DFT results

Calculations on Sr4CaCdO6 in C2/m, #12 with OFR2 yield a calculated bandgap of 2.87 eV.
Calculations on Ag2CdZrS4 in I-42m, #121 with DFT (PBEsol) yield an elastic-constant Debye temperature TD of 165.5 K.
With HSEsol, we obtain for Nb4ZnSiC2 in P-6m2, #187 (in the unit cell of Nb4ZnAlC2) a density of states within about 0.2 eV of the Fermi energy of 0.427 states/eV per atom.
With HSE06 hybrid DFT, we obtain for Ru4Ni3PdP4 in P-43m, #215 (remark: doubtful) a density of states within about 0.4 eV of the Fermi energy of 0.395 states/eV per atom.
Calculations on TaSc2Ru3 in P4/mmm with r2SCAN meta-GGA yield a ρ_calc of 9.855 g/cc, an average nearest-neighbor distance ⟨dNN⟩ of 2.717 angstrom, a cell parameter a of 3.170 angstrom, a lattice parameter c of 9.628 angstrom and a mean distance between the scandium site and the 14 closest atoms of 2.954 angstrom.
With r2SCAN meta-GGA, we obtain for KLaIn2I5Cl in P1, #1 (remark: without LO-TO splitting) a highest phonon wavenumber at q = 0 (without LO–TO splitting) of 217 1/cm.
Calculations on K2LiAs in R3m, #160 with DFT (PBEsol) (remark: doubtful: two programs disagree under PBEsol) yield a hole effective mass mh* harmonically averaged over directions of 0.268 m₀.
With rev-vdW-DF2, we obtain for Ti4Fe in I4/m, #87 (at 12 gigapascals) a density of states within about 0.2 eV of the Fermi energy of 1.196 states/eV per atom.
Calculations on FeSi2 in Fm-3m, #225 (+1% (111) biaxial strain) with MACE-MPA-0 (machine-learned potential) yield a strain-induced change in total energy of 1.678 meV per atom and a mean in-plane normal stress in the tension-positive convention of 2.071 GPa.
Calculations on Y2Mn2CoCuGe4 in C222, #21 with DFT (PBEsol) yield a V/N of 16.2 Å³/atom.
With HSE06 hybrid DFT, we obtain for PdSnIn2 in Cmmm, #65 a calculated bandgap of 0.00 eV.
With HSE06 hybrid DFT, we obtain for Pt2AlGaGe2 in P-4m2, #115 a V/N of 17.5 Å³/atom.